- SrRh2Ge2 in I4/mmm, dilute B solute on Ge's site: r2SCAN (remark: with a chemical potential of -1.63 eV for the replaced atom) dissolution energy from the elemental solute -0.71 eV